{"compound": "trigonal CdGeNBi", "space_group": "P3m1", "method": "PET-OMat-S (machine-learned potential)", "lowest optical phonon at the zone centre (negative if imaginary) [cm⁻¹]": 53.10}
{"compound": "rhombohedral Sr2CoB6O12", "space_group": "R-3", "method": "PBE+U", "volume [Å³ per atom]": 11.1}
{"compound": "monoclinic Cd3Be3S5Se", "space_group": "Cm", "method": "PET-OMat-S (machine-learned potential)", "shear modulus (Hill average) [GPa]": 26.88, "Young's modulus (Hill average) [GPa]": 70.70}
{"compound": "tetragonal V2Al", "space_group": "P4_2/mnm", "system": "ε_biax = -1.2% in the (001) plane", "method": "PET-OMat-S (machine-learned potential)", "energy relative to the unstrained cell [meV/atom]": 3.111, "mean in-plane stress, positive in tension [GPa]": -2.960}
{"compound": "rhombohedral Sn2GeSi", "space_group": "R3m", "method": "DFT (r2SCAN)", "density of states within about 0.2 eV of the Fermi level [states/eV per atom]": 0.150}
{"compound": "orthorhombic ZrAs2", "space_group": "Pnma", "system": "sheared by +6.75% between the [100] and [010] axes", "method": "DFT (PBE)", "density of states within about 0.4 eV of the Fermi level [states/eV per atom]": 0.223, "energy relative to the unstrained cell [meV/atom]": 27.41, "shear stress [GPa]": 6.401}
{"compound": "ScGeSbTe4", "space_group": "I-4m2", "method": "DFT (PBE)", "remark": "doubtful: it includes the strain energy of another functional's geometry", "formation energy [eV per atom]": -0.38}
{"compound": "tetragonal MgZnSSe", "space_group": "P4/mmm", "method": "DFT (r2SCAN)", "formation energy [eV per atom]": -1.07}
{"compound": "tetragonal Fe3CoPdNi", "space_group": "P4mm", "method": "DFT (LDA)", "volume [Å³ per atom]": 11.4}
{"compound": "HfPtS4", "system": "sheet, +1.5% biaxial strain in its plane", "method": "RPBE", "ionization energy [eV]": 6.27}
{"compound": "rhombohedral Cd5S2SeTe2", "space_group": "R3m", "system": "uniaxial [0001] strain of -0.75%", "method": "PET-MAD-S 1.6 (machine-learned potential)", "lowest optical phonon at the zone centre (negative if imaginary) [cm⁻¹]": 22.33}
{"compound": "Mo2SeS3", "system": "nanosheet, -2.4% uniaxial strain along the shortest lattice vector", "method": "DFT (PBEsol)", "remark": "doubtful", "electron effective mass [electron masses]": 0.66}